Calculated properties

When NiMnP (No. 62) is calculated with GGA-PBE, the ρ is 7.04 g/cm³, the formation energy ΔE_cp relative to the most competing phases is -29 meV atom⁻¹, the cohesive energy per atom is 4.60 eV per atom and the N(E_F) is 0.41 per eV per atom.
When PbAgTe2 (No. 227) is calculated with r2SCAN+rVV10, the atomic volume is 28.5 Å³ per atom.
We ran r2SCAN+rVV10 on Tc3S2Br5 (No. 146) and found that its atomic volume is 28.6 Å³ per atom.
When MoNiNaF6 (No. 102) is calculated with r2SCAN+U, the calculated direct band gap is 3.59 eV.
When TlMgBa (No. 194) is calculated with r²SCAN, the ρ is 5.89 g/cm³, the formation energy ΔE_cp relative to the most competing phases is 14 meV atom⁻¹, the cohesive energy per atom is 2.29 eV per atom and the N(E_F) is 0.22 per eV per atom.
When Sr2C2S (No. 67) (start: HSE06) is calculated with G0W0@HSE06, the lowest direct HSE06+G0W0 bandgap is 4.13 eV and the excess of the smallest direct quasiparticle bandgap over the fundamental one in one-shot GW from HSE06 is 0.00 eV.
When Ca4UO5 (I4/m) is calculated with r2SCAN+U, the formation enthalpy is -3.02 eV per atom.
We ran GGA-PBE on Al2Ba4O7 (No. 166) and found that its net magnetization is 0.00 μ_B/atom.
We ran r2SCAN+DMFT on the frontier bands at 600 K with U = 4 eV and J = 0.52 eV, paramagnetic on O3-TiNaO2 (u: 4.0, j: 0.52, bands: r2scan, kelvin: 600) and found that its paramagnetic gap from DMFT on the frontier bands is 0.0 eV.
We ran r2SCAN+U on HgMnO3 (R-3c) and found that its calculated direct band gap is 0.51 eV.
We ran r2SCAN+rVV10 on Fe3Se4Br (Pmn21) and found that its atomic volume is 24.7 Å³ per atom.
We ran r2SCAN+rVV10 on Rb2GeI2Cl4 (I4/mmm) and found that its ρ is 3.77 g/cm³ and its cohesive energy per atom is 2.94 eV per atom.
When orthorhombic terbium cobaltate is calculated with r2SCAN+U, the ρ is 8.58 g/cm³.
When MnCs2BrCl4 (No. 123) is calculated with r2SCAN+U, the site magnetic moment (max.) is 3.76 Bohr magnetons, the volume magnetization μ_0M is 0.00 T and the FM stabilisation energy against the most favourable competing order is -54 meV per magnetic atom.
We ran r2SCAN+rVV10 on Mn3CoRbO8 (No. 166) and found that its formation enthalpy is -1.96 eV per atom.
We ran GGA-PBE on ScW2CoB4 (Immm) and found that its ρ is 9.78 g/cm³, its formation energy ΔE_cp relative to the most competing phases is 273 meV atom⁻¹, its cohesive energy per atom is 6.70 eV per atom and its N(E_F) is 0.40 per eV per atom.